DFT results

| formula | symmetry | case | functional | remark | result |
|---|---|---|---|---|---|
| Ni6Pd2N | No. 225 | - | r2SCAN meta-GGA | - | a-axis lattice constant 7.341 Å; density 9.721 g cm⁻³; nearest-neighbor distance averaged over all atoms 2.035 Å; shortest interatomic distance 1.875 Å |
| GaS | R-3m | V substituting for S, 7.14% V | r2SCAN+D3(BJ) | - | a-axis lattice constant 3.576 Å; cell parameter along the c axis 22.52 Å; mean dopant-site bond length (CN = 3) 2.744 Å; per-atom volume change ΔV/V0 -3.660 % |
| AlTi3C | No. 12 | Au_Ti defect, 1 in 21 | r2SCAN meta-GGA | - | a-axis lattice constant 5.899 Å; lattice parameter b 5.900 Å; cell parameter along the c axis 4.175 Å; mean dopant-site bond length (CN = 2) 2.121 Å; per-atom volume change ΔV/V0 0.402 % |
| Al2TaNbO8 | Cm | Zn substituting for Al (site 1 of 2), 1 in 8 | r2SCAN meta-GGA | - | a-axis lattice constant 12.24 Å; lattice parameter b 3.777 Å; cell parameter along the c axis 6.486 Å; mean dopant-site bond length (CN = 6) 2.027 Å; per-atom volume change ΔV/V0 1.189 % |
| Cd4Hg4S5Te3 | Pm | Sb substituting for Te (site 1 of 3), 1 in 6 | r2SCAN meta-GGA | - | a-axis lattice constant 7.476 Å; lattice parameter b 4.319 Å; cell parameter along the c axis 14.59 Å; mean dopant-site bond length (CN = 4) 2.740 Å; per-atom volume change ΔV/V0 -0.459 % |
| AgYOSe | No. 166 | P_Se defect, 1 in 8 | r2SCAN meta-GGA | - | a-axis lattice constant 3.959 Å; cell parameter along the c axis 32.74 Å; mean dopant-site bond length (CN = 10) 2.921 Å; per-atom volume change ΔV/V0 -0.698 % |
| Ga2Fe6N | No. 123 | vanadium dopant on a Fe site (12-fold site), 1 in 24 | r2SCAN meta-GGA | doubtful | a-axis lattice constant 3.766 Å; cell parameter along the c axis 7.412 Å; mean dopant-site bond length (CN = 12) 2.616 Å; per-atom volume change ΔV/V0 0.044 % |
| hexagonal ZrO | P-62m | Sb substituting for Zr (6-fold site), 16.7% Sb | r2SCAN meta-GGA | - | a-axis lattice constant 5.271 Å; cell parameter along the c axis 3.463 Å; mean dopant-site bond length (CN = 6) 2.568 Å; per-atom volume change ΔV/V0 7.926 % |
| MoTa3As3P | No. 8 | - | r2SCAN meta-GGA | - | a-axis lattice constant 12.03 Å; lattice parameter b 3.372 Å; cell parameter along the c axis 6.837 Å; density 11.17 g cm⁻³; nearest-neighbor distance averaged over all atoms 2.544 Å; lattice angle β of the conventional cell 106.5 deg |
| V4SiSb2 | No. 15 | Ge_Si defect, 1 in 4 | r2SCAN meta-GGA | - | a-axis lattice constant 10.90 Å; lattice parameter b 9.851 Å; cell parameter along the c axis 4.674 Å; mean dopant-site bond length (CN = 10) 2.481 Å; per-atom volume change ΔV/V0 0.448 % |
| Sn3GeSSe7 | P3m1 | Bi substituting for Se (site 6 of 7), 1 in 21 | r2SCAN+D3(BJ) | - | a-axis lattice constant 3.751 Å; cell parameter along the c axis 24.92 Å; mean dopant-site bond length (CN = 3) 2.929 Å; per-atom volume change ΔV/V0 1.319 % |
| InHf2C | No. 160 | Nb_Hf defect (site 1 of 2), 1 in 14 | r2SCAN meta-GGA | - | a-axis lattice constant 3.297 Å; cell parameter along the c axis 22.26 Å; mean dopant-site bond length (CN = 3) 2.197 Å; per-atom volume change ΔV/V0 -0.826 % |
| Hf2ScLiO6 | No. 146 | Co_Li defect, 1 in 4 | r2SCAN meta-GGA | - | a-axis lattice constant 5.337 Å; cell parameter along the c axis 14.36 Å; mean dopant-site bond length (CN = 3) 2.232 Å; per-atom volume change ΔV/V0 0.219 % |
| Na2TlNbO4 | I-42m | - | DFT (PBEsol) | - | a-axis lattice constant 5.879 Å; cell parameter along the c axis 7.536 Å; density 5.193 g cm⁻³; nearest-neighbor distance averaged over all atoms 2.086 Å; shortest interatomic distance 1.846 Å |
| AgRh2Y3 | No. 123 | - | r2SCAN meta-GGA | - | a-axis lattice constant 3.448 Å; cell parameter along the c axis 10.72 Å; density 7.560 g cm⁻³; nearest-neighbor distance averaged over all atoms 2.986 Å; shortest interatomic distance 2.948 Å |
| Al4CO4 | No. 36 | S_O defect (site 2 of 3), 3.12% S | HSE06 hybrid DFT | - | a-axis lattice constant 5.771 Å; lattice parameter b 8.569 Å; cell parameter along the c axis 9.115 Å; mean dopant-site bond length (CN = 3) 2.209 Å; per-atom volume change ΔV/V0 1.049 % |